Relaxed structures from a DFT study of SiH3SiHSiH3 adsorbed on Ni/Si-terminated NiSi(111) precovered with 7.8 Ni per nm²

They can include metastable forms and reference structures, such as a clean host or a free molecule. Learned potentials proposed many of the starting structures, and made any amorphous part.

A slab (H7Ni51Si51), relaxed in rev-vdW-DF2 with the first 51 atoms held:
109
Lattice="12.2077 0 0 -3.6401 9.4845 0 0 0 25" pbc="T T F"
Si 10.925 0.632 6
Si 5.643 3.794 6
Si 0.36 6.955 6
Ni 10.224 2.833 6.214
Ni 4.942 5.995 6.214
Ni -0.341 9.156 6.214
Si 5.426 0.475 6.349
Si 0.144 3.637 6.349
Si 7.069 6.798 6.349
Si 1.746 1.488 6.425
Si 8.671 4.65 6.425
Si 3.389 7.811 6.425
Ni 3.874 2.291 6.56
Ni -1.409 5.453 6.56
Ni 5.516 8.614 6.56
Si 8.455 1.331 6.774
Si 3.172 4.492 6.774
Si -2.11 7.654 6.774
Ni 6.365 2.25 7.511
Ni 1.083 5.412 7.511
Ni 8.008 8.573 7.511
Ni -0.119 1.743 7.78
Ni 6.806 4.905 7.78
Ni 1.523 8.066 7.78
Si 9.998 2.662 8.517
Si 4.716 5.824 8.517
Si -0.567 8.985 8.517
Ni 2.372 1.702 8.731
Ni 9.297 4.863 8.731
Ni 4.015 8.025 8.731
Si 6.102 0.357 8.942
Si 4.499 2.505 8.866
Si 0.82 3.518 8.942
Si -0.783 5.667 8.866
Si 7.745 6.68 8.942
Si 6.142 8.828 8.866
Ni 8.229 1.16 9.077
Ni 2.947 4.321 9.077
Ni -2.336 7.483 9.077
Si 0.603 0.2 9.291
Si 7.528 3.361 9.291
Si 2.246 6.522 9.291
Ni 10.721 1.119 10.028
Ni 5.438 4.28 10.028
Ni 0.156 7.441 10.028
Ni 4.236 0.612 10.296
Ni -1.046 3.773 10.296
Ni 5.879 6.934 10.296
Si 2.147 1.531 11.033
Si 9.072 4.692 11.033
Si 3.789 7.854 11.033
Ni 6.715 0.583 11.246
Ni 1.449 3.736 11.226
Ni 8.378 6.91 11.244
Si 8.856 1.369 11.426
Si 5.197 2.394 11.419
Si 3.578 4.554 11.42
Si -0.067 5.544 11.43
Si -1.682 7.708 11.45
Si 6.845 8.715 11.403
Ni 0.406 0.029 11.6
Ni 7.337 3.209 11.62
Ni 2.05 6.359 11.626
Si -0.343 2.231 11.776
Si 6.587 5.404 11.776
Si 1.279 8.551 11.807
Ni 9.769 3.129 12.569
Ni -1.919 5.726 12.734
Ni 4.462 6.318 12.658
Ni 4.993 8.898 12.719
Ni -0.821 9.482 12.686
Ni 3.333 2.58 12.76
Si 6.42 0.274 13.528
Si 1.19 3.509 13.522
Si 8.131 6.616 13.537
Ni 5.83 2.497 13.638
Ni 7.418 8.808 13.648
Ni 0.509 5.661 13.699
Si 4.386 4.235 13.875
Si 0.882 0.161 13.996
Si 9.593 1.036 14.036
Ni -0.546 1.943 13.97
Ni 6.463 5.072 13.972
Si -0.98 7.363 14.014
Ni 1.095 8.253 14.04
Si 7.895 3.317 14.089
Si 2.53 6.452 14.146
Si 5.834 7.361 14.345
Si -1.123 4.187 14.385
Si 4.193 1.107 14.456
Ni 9.055 5.105 14.85
Ni 3.763 8.255 14.797
Ni 1.913 1.926 14.853
Ni 7.671 1.277 15.086
Ni -2.881 7.654 15.133
Ni 2.618 4.231 15.273
Ni 4.393 5.962 15.343
Ni 9.643 2.79 15.396
Ni -0.956 9.144 15.448
H 1.781 2.971 16.093
Si 3.457 2.124 16.549
H -1.904 8.345 16.472
H 4.547 6.325 16.833
Si 4.169 4.558 17.087
H 5.549 4.098 17.442
Si 2.201 0.413 17.544
H 0.802 0.741 17.946
H 3.426 4.805 18.364
H -0.772 9.124 18.637

A slab (H7Ni51Si51), relaxed in rev-vdW-DF2 with the first 51 atoms held:
109
Lattice="12.2077 0 0 -3.6401 9.4845 0 0 0 25" pbc="T T F"
Si 10.925 0.632 6
Si 5.643 3.794 6
Si 0.36 6.955 6
Ni 10.224 2.833 6.214
Ni 4.942 5.995 6.214
Ni -0.341 9.156 6.214
Si 5.426 0.475 6.349
Si 0.144 3.637 6.349
Si 7.069 6.798 6.349
Si 1.746 1.488 6.425
Si 8.671 4.65 6.425
Si 3.389 7.811 6.425
Ni 3.874 2.291 6.56
Ni -1.409 5.453 6.56
Ni 5.516 8.614 6.56
Si 8.455 1.331 6.774
Si 3.172 4.492 6.774
Si -2.11 7.654 6.774
Ni 6.365 2.25 7.511
Ni 1.083 5.412 7.511
Ni 8.008 8.573 7.511
Ni -0.119 1.743 7.78
Ni 6.806 4.905 7.78
Ni 1.523 8.066 7.78
Si 9.998 2.662 8.517
Si 4.716 5.824 8.517
Si -0.567 8.985 8.517
Ni 2.372 1.702 8.731
Ni 9.297 4.863 8.731
Ni 4.015 8.025 8.731
Si 6.102 0.357 8.942
Si 4.499 2.505 8.866
Si 0.82 3.518 8.942
Si -0.783 5.667 8.866
Si 7.745 6.68 8.942
Si 6.142 8.828 8.866
Ni 8.229 1.16 9.077
Ni 2.947 4.321 9.077
Ni -2.336 7.483 9.077
Si 0.603 0.2 9.291
Si 7.528 3.361 9.291
Si 2.246 6.522 9.291
Ni 10.721 1.119 10.028
Ni 5.438 4.28 10.028
Ni 0.156 7.441 10.028
Ni 4.236 0.612 10.296
Ni -1.046 3.773 10.296
Ni 5.879 6.934 10.296
Si 2.147 1.531 11.033
Si 9.072 4.692 11.033
Si 3.789 7.854 11.033
Ni 1.438 3.74 11.24
Ni 8.379 6.91 11.241
Ni 6.717 0.576 11.266
Si 8.859 1.378 11.424
Si 5.198 2.383 11.408
Si 3.571 4.524 11.423
Si -0.079 5.548 11.442
Si -1.692 7.684 11.443
Si 6.855 8.717 11.414
Ni 0.412 0.042 11.623
Ni 7.326 3.199 11.6
Ni 2.044 6.362 11.616
Si -0.333 2.24 11.793
Si 6.602 5.399 11.759
Si 1.278 8.556 11.807
Ni 9.75 3.139 12.62
Ni 4.459 6.281 12.621
Ni -0.815 9.462 12.584
Ni 3.356 2.553 12.732
Ni 4.992 8.907 12.726
Ni -1.94 5.712 12.767
Si 8.158 6.634 13.545
Si 6.455 0.243 13.579
Ni 5.812 2.449 13.638
Si 1.168 3.48 13.552
Ni 0.496 5.677 13.709
Ni 7.451 8.821 13.669
Ni 6.427 5.05 13.94
Si 9.622 1.052 13.979
Ni -0.521 1.934 14.003
Si 7.86 3.297 14.002
Si 4.35 4.16 13.969
Ni 1.083 8.247 14.012
Si 0.95 0.187 14.095
Si 2.562 6.548 14.071
Si -1.018 7.385 14.051
Si 5.829 7.331 14.229
Si 4.169 1.035 14.409
Si -1.114 4.203 14.408
Ni 2.132 1.977 14.84
Ni 8.958 5.088 14.912
Ni 3.839 8.244 14.864
Ni 7.738 1.301 15.111
Ni 2.48 4.514 15.111
Ni 4.433 5.948 15.349
Ni -2.922 7.68 15.251
Ni 9.628 2.817 15.431
Ni -0.931 9.149 15.388
H 8.847 1.694 16.287
H 3.466 5.075 16.311
Si 7.912 6.414 16.507
H 8.988 7.65 16.854
Si 5.645 7.011 16.979
Si 8.695 4.182 17.067
H 5.714 8.486 17.26
H 7.418 3.591 17.58
H 9.648 4.382 18.207
H 5.267 6.342 18.269

A slab (H7Ni51Si51), relaxed in rev-vdW-DF2 with the first 51 atoms held:
109
Lattice="12.2077 0 0 -3.6401 9.4845 0 0 0 25" pbc="T T F"
Si 10.925 0.632 6
Si 5.643 3.794 6
Si 0.36 6.955 6
Ni 10.224 2.833 6.214
Ni 4.942 5.995 6.214
Ni -0.341 9.156 6.214
Si 5.426 0.475 6.349
Si 0.144 3.637 6.349
Si 7.069 6.798 6.349
Si 1.746 1.488 6.425
Si 8.671 4.65 6.425
Si 3.389 7.811 6.425
Ni 3.874 2.291 6.56
Ni -1.409 5.453 6.56
Ni 5.516 8.614 6.56
Si 8.455 1.331 6.774
Si 3.172 4.492 6.774
Si -2.11 7.654 6.774
Ni 6.365 2.25 7.511
Ni 1.083 5.412 7.511
Ni 8.008 8.573 7.511
Ni -0.119 1.743 7.78
Ni 6.806 4.905 7.78
Ni 1.523 8.066 7.78
Si 9.998 2.662 8.517
Si 4.716 5.824 8.517
Si -0.567 8.985 8.517
Ni 2.372 1.702 8.731
Ni 9.297 4.863 8.731
Ni 4.015 8.025 8.731
Si 6.102 0.357 8.942
Si 4.499 2.505 8.866
Si 0.82 3.518 8.942
Si -0.783 5.667 8.866
Si 7.745 6.68 8.942
Si 6.142 8.828 8.866
Ni 8.229 1.16 9.077
Ni 2.947 4.321 9.077
Ni -2.336 7.483 9.077
Si 0.603 0.2 9.291
Si 7.528 3.361 9.291
Si 2.246 6.522 9.291
Ni 10.721 1.119 10.028
Ni 5.438 4.28 10.028
Ni 0.156 7.441 10.028
Ni 4.236 0.612 10.296
Ni -1.046 3.773 10.296
Ni 5.879 6.934 10.296
Si 2.147 1.531 11.033
Si 9.072 4.692 11.033
Si 3.789 7.854 11.033
Ni 6.73 0.585 11.232
Ni 8.361 6.896 11.248
Ni 1.445 3.733 11.254
Si 8.868 1.371 11.44
Si 5.198 2.391 11.439
Si 3.578 4.531 11.446
Si -0.07 5.541 11.413
Si -1.713 7.701 11.41
Si 6.859 8.713 11.419
Ni 0.411 0.049 11.62
Ni 7.327 3.202 11.628
Ni 2.052 6.373 11.617
Si -0.354 2.241 11.809
Si 6.559 5.394 11.803
Si 1.311 8.563 11.768
Ni 9.755 3.135 12.592
Ni 4.476 6.307 12.584
Ni -0.818 9.464 12.624
Ni -1.932 5.71 12.719
Ni 5.011 8.885 12.724
Ni 3.329 2.564 12.764
Si 6.448 0.304 13.513
Si 8.086 6.606 13.538
Si 1.196 3.441 13.568
Ni 0.52 5.651 13.643
Ni 5.764 2.519 13.699
Ni 7.46 8.822 13.668
Si -0.95 7.367 13.876
Ni -0.532 1.934 14.017
Si 4.259 4.236 14.043
Ni 6.388 5.082 14.012
Ni 1.132 8.233 13.964
Si 0.947 0.235 14.078
Si 9.597 1.008 14.061
Si 7.851 3.337 14.084
Si 2.591 6.488 14.084
Si 4.169 1.018 14.344
Si -1.105 4.213 14.394
Si 5.821 7.376 14.407
Ni 9.043 5.1 14.837
Ni 3.761 8.292 14.822
Ni 2.141 2.019 15.045
Ni 7.659 1.308 15.096
Ni -2.846 7.628 15.06
Ni 2.327 4.519 15.219
Ni 9.639 2.8 15.356
Ni 4.373 5.998 15.384
Ni -0.879 9.056 15.393
H -1.653 7.838 16.298
H 1.821 4.919 16.669
Si 3.273 1.233 16.875
Si 1.872 3.298 17.096
H 4.635 1.584 17.376
H 0.49 3.001 17.583
Si -1.408 8.828 17.69
H -2.826 9.037 18.099
H 2.695 3.549 18.332
H -0.729 7.832 18.569

A slab (H7Ni51Si51), relaxed in rev-vdW-DF2 with the first 51 atoms held:
109
Lattice="12.2077 0 0 -3.6401 9.4845 0 0 0 25" pbc="T T F"
Si 10.925 0.632 6
Si 5.643 3.794 6
Si 0.36 6.955 6
Ni 10.224 2.833 6.214
Ni 4.942 5.995 6.214
Ni -0.341 9.156 6.214
Si 5.426 0.475 6.349
Si 0.144 3.637 6.349
Si 7.069 6.798 6.349
Si 1.746 1.488 6.425
Si 8.671 4.65 6.425
Si 3.389 7.811 6.425
Ni 3.874 2.291 6.56
Ni -1.409 5.453 6.56
Ni 5.516 8.614 6.56
Si 8.455 1.331 6.774
Si 3.172 4.492 6.774
Si -2.11 7.654 6.774
Ni 6.365 2.25 7.511
Ni 1.083 5.412 7.511
Ni 8.008 8.573 7.511
Ni -0.119 1.743 7.78
Ni 6.806 4.905 7.78
Ni 1.523 8.066 7.78
Si 9.998 2.662 8.517
Si 4.716 5.824 8.517
Si -0.567 8.985 8.517
Ni 2.372 1.702 8.731
Ni 9.297 4.863 8.731
Ni 4.015 8.025 8.731
Si 6.102 0.357 8.942
Si 4.499 2.505 8.866
Si 0.82 3.518 8.942
Si -0.783 5.667 8.866
Si 7.745 6.68 8.942
Si 6.142 8.828 8.866
Ni 8.229 1.16 9.077
Ni 2.947 4.321 9.077
Ni -2.336 7.483 9.077
Si 0.603 0.2 9.291
Si 7.528 3.361 9.291
Si 2.246 6.522 9.291
Ni 10.721 1.119 10.028
Ni 5.438 4.28 10.028
Ni 0.156 7.441 10.028
Ni 4.236 0.612 10.296
Ni -1.046 3.773 10.296
Ni 5.879 6.934 10.296
Si 2.147 1.531 11.033
Si 9.072 4.692 11.033
Si 3.789 7.854 11.033
Ni 6.731 0.569 11.244
Ni 1.458 3.751 11.211
Ni 8.365 6.903 11.257
Si 8.86 1.384 11.429
Si 5.228 2.384 11.437
Si 3.588 4.521 11.434
Si -0.071 5.552 11.426
Si 6.843 8.714 11.386
Si -1.7 7.691 11.451
Ni 0.408 0.042 11.615
Ni 7.34 3.204 11.646
Ni 2.054 6.368 11.631
Si -0.333 2.246 11.754
Si 6.571 5.394 11.801
Si 1.288 8.555 11.791
Ni 4.477 6.285 12.582
Ni -0.803 9.465 12.591
Ni 3.358 2.546 12.726
Ni 9.755 3.132 12.651
Ni -1.931 5.725 12.739
Ni 4.998 8.872 12.72
Si 6.44 0.291 13.54
Si 1.222 3.435 13.494
Si 8.111 6.559 13.55
Ni 7.433 8.756 13.592
Ni 5.782 2.503 13.72
Ni 0.529 5.625 13.664
Si 9.616 1.032 13.942
Ni -0.465 1.842 13.945
Si 0.959 0.059 14.031
Si 4.266 4.227 14.015
Ni 6.407 5.042 14.001
Ni 1.122 8.192 13.982
Si 2.586 6.431 14.138
Si -0.993 7.293 14.124
Si 7.882 3.312 14.231
Si 4.161 1.01 14.392
Si -1.097 4.211 14.358
Si 5.813 7.332 14.381
Ni 3.756 8.243 14.822
Ni 2.044 1.902 14.898
Ni 9.083 5.1 14.91
Ni 7.736 1.245 15.091
Ni 9.21 7.62 15.234
Ni 2.342 4.411 15.258
Ni 9.858 2.702 15.419
Ni 4.383 5.946 15.398
Ni -0.909 9.099 15.362
H 2.913 2.938 15.892
Si -0.425 1.639 16.253
H 8.759 7.099 16.617
H 1.347 4.489 16.721
H 10.298 2.282 16.903
Si 1.445 2.915 16.905
Si 8.386 8.831 17.017
H 7.003 8.474 17.488
H 2.137 2.693 18.207
H -2.955 8.91 18.24

A slab (H7Ni51Si51), relaxed in rev-vdW-DF2 with the first 51 atoms held:
109
Lattice="12.2077 0 0 -3.6401 9.4845 0 0 0 25" pbc="T T F"
Si 10.925 0.632 6
Si 5.643 3.794 6
Si 0.36 6.955 6
Ni 10.224 2.833 6.214
Ni 4.942 5.995 6.214
Ni -0.341 9.156 6.214
Si 5.426 0.475 6.349
Si 0.144 3.637 6.349
Si 7.069 6.798 6.349
Si 1.746 1.488 6.425
Si 8.671 4.65 6.425
Si 3.389 7.811 6.425
Ni 3.874 2.291 6.56
Ni -1.409 5.453 6.56
Ni 5.516 8.614 6.56
Si 8.455 1.331 6.774
Si 3.172 4.492 6.774
Si -2.11 7.654 6.774
Ni 6.365 2.25 7.511
Ni 1.083 5.412 7.511
Ni 8.008 8.573 7.511
Ni -0.119 1.743 7.78
Ni 6.806 4.905 7.78
Ni 1.523 8.066 7.78
Si 9.998 2.662 8.517
Si 4.716 5.824 8.517
Si -0.567 8.985 8.517
Ni 2.372 1.702 8.731
Ni 9.297 4.863 8.731
Ni 4.015 8.025 8.731
Si 6.102 0.357 8.942
Si 4.499 2.505 8.866
Si 0.82 3.518 8.942
Si -0.783 5.667 8.866
Si 7.745 6.68 8.942
Si 6.142 8.828 8.866
Ni 8.229 1.16 9.077
Ni 2.947 4.321 9.077
Ni -2.336 7.483 9.077
Si 0.603 0.2 9.291
Si 7.528 3.361 9.291
Si 2.246 6.522 9.291
Ni 10.721 1.119 10.028
Ni 5.438 4.28 10.028
Ni 0.156 7.441 10.028
Ni 4.236 0.612 10.296
Ni -1.046 3.773 10.296
Ni 5.879 6.934 10.296
Si 2.147 1.531 11.033
Si 9.072 4.692 11.033
Si 3.789 7.854 11.033
Ni 6.714 0.584 11.247
Ni 1.445 3.739 11.225
Ni 8.386 6.91 11.237
Si 8.856 1.362 11.427
Si 5.191 2.394 11.416
Si 3.571 4.557 11.414
Si -0.068 5.547 11.429
Si 6.857 8.716 11.399
Si -1.676 7.713 11.463
Ni 0.417 0.028 11.625
Ni 7.336 3.204 11.618
Ni 2.048 6.37 11.633
Si -0.342 2.228 11.771
Si 6.591 5.401 11.763
Si 1.269 8.554 11.797
Ni 9.772 3.122 12.564
Ni 2.809 0.002 12.711
Ni -1.91 5.728 12.741
Ni 4.473 6.309 12.656
Ni 5.002 8.883 12.707
Ni 3.325 2.58 12.754
Si 6.438 0.26 13.524
Si 1.176 3.483 13.52
Si 8.127 6.591 13.51
Ni 5.835 2.477 13.629
Ni 7.42 8.79 13.642
Ni 0.516 5.645 13.696
Si 4.411 4.23 13.851
Si 9.596 1.005 14.043
Ni -0.539 1.899 13.954
Ni 6.486 5.043 13.953
Si -0.958 7.363 14.048
Ni 1.127 8.228 14.011
Si 0.882 0.088 14.117
Si 7.901 3.272 14.078
Si 2.544 6.431 14.174
Si 4.19 1.091 14.412
Si -1.114 4.159 14.38
Si 5.849 7.346 14.354
Ni 1.934 1.893 14.811
Ni 9.052 5.063 14.823
Ni 3.779 8.237 14.791
Ni 7.673 1.252 15.1
Ni -2.887 7.555 15.104
Ni 2.634 4.252 15.167
Ni 9.653 2.764 15.393
Ni 4.43 5.937 15.353
Ni -0.888 9.102 15.51
H 1.665 2.146 16.35
Si 3.366 2.052 16.506
H 4.753 6.18 16.831
H -0.757 8.273 16.857
Si 4.203 4.417 17.01
H 5.558 3.873 17.344
Si 3.22 0.117 17.8
H 3.496 4.688 18.305
H 0.866 9.181 18.432
H 2.12 0.058 18.808

A slab (H7Ni51Si51), relaxed in rev-vdW-DF2 with the first 51 atoms held:
109
Lattice="12.2077 0 0 -3.6401 9.4845 0 0 0 25" pbc="T T F"
Si 10.925 0.632 6
Si 5.643 3.794 6
Si 0.36 6.955 6
Ni 10.224 2.833 6.214
Ni 4.942 5.995 6.214
Ni -0.341 9.156 6.214
Si 5.426 0.475 6.349
Si 0.144 3.637 6.349
Si 7.069 6.798 6.349
Si 1.746 1.488 6.425
Si 8.671 4.65 6.425
Si 3.389 7.811 6.425
Ni 3.874 2.291 6.56
Ni -1.409 5.453 6.56
Ni 5.516 8.614 6.56
Si 8.455 1.331 6.774
Si 3.172 4.492 6.774
Si -2.11 7.654 6.774
Ni 6.365 2.25 7.511
Ni 1.083 5.412 7.511
Ni 8.008 8.573 7.511
Ni -0.119 1.743 7.78
Ni 6.806 4.905 7.78
Ni 1.523 8.066 7.78
Si 9.998 2.662 8.517
Si 4.716 5.824 8.517
Si -0.567 8.985 8.517
Ni 2.372 1.702 8.731
Ni 9.297 4.863 8.731
Ni 4.015 8.025 8.731
Si 6.102 0.357 8.942
Si 4.499 2.505 8.866
Si 0.82 3.518 8.942
Si -0.783 5.667 8.866
Si 7.745 6.68 8.942
Si 6.142 8.828 8.866
Ni 8.229 1.16 9.077
Ni 2.947 4.321 9.077
Ni -2.336 7.483 9.077
Si 0.603 0.2 9.291
Si 7.528 3.361 9.291
Si 2.246 6.522 9.291
Ni 10.721 1.119 10.028
Ni 5.438 4.28 10.028
Ni 0.156 7.441 10.028
Ni 4.236 0.612 10.296
Ni -1.046 3.773 10.296
Ni 5.879 6.934 10.296
Si 2.147 1.531 11.033
Si 9.072 4.692 11.033
Si 3.789 7.854 11.033
Ni 1.441 3.734 11.214
Ni 6.708 0.564 11.347
Ni 8.377 6.893 11.251
Si 8.859 1.375 11.43
Si 5.217 2.389 11.399
Si 3.574 4.467 11.441
Si -0.076 5.547 11.439
Si 6.864 8.713 11.401
Si -1.692 7.68 11.456
Ni 0.417 0.035 11.618
Ni 7.341 3.189 11.611
Ni 2.045 6.346 11.613
Si -0.333 2.229 11.782
Si 6.595 5.383 11.767
Si 1.271 8.546 11.824
Ni 4.467 6.265 12.468
Ni 9.775 3.145 12.607
Ni -0.819 9.453 12.6
Ni 3.399 2.513 12.711
Ni 4.997 8.895 12.738
Ni -1.944 5.7 12.759
Si 1.181 3.457 13.487
Ni 5.905 2.303 13.613
Si 8.175 6.592 13.559
Ni 7.442 8.8 13.642
Si 6.538 0.071 13.72
Ni 0.496 5.674 13.709
Si 9.646 1.076 13.946
Ni 6.39 4.916 13.918
Ni -0.495 1.929 14.001
Si 7.905 3.263 14.025
Si 5.845 7.205 14.037
Ni 1.077 8.177 14.018
Si 0.946 0.163 14.111
Si 2.618 6.54 14.053
Si -1.048 7.337 14.108
Si 4.212 0.962 14.403
Si -1.101 4.205 14.388
Si 4.374 3.727 14.45
Ni 2.188 1.982 14.809
Ni 2.369 4.465 15.047
Ni 8.968 5.114 14.995
Ni 4.442 5.834 15.084
Ni 7.788 1.233 15.223
Ni 4.154 8.244 15.192
Ni 9.249 7.672 15.274
Ni 9.658 2.838 15.426
Ni -0.927 9.131 15.39
H 9.226 4.182 16.279
H 8.519 2.022 16.409
Si 7.9 6.462 16.661
Si 5.532 6.936 16.71
H 8.79 7.874 16.813
Si 8.695 0.011 16.936
H 10.14 0.308 17.207
H 8.199 5.902 18.024
H 5.017 6.465 18.049
H 7.993 0.144 18.257
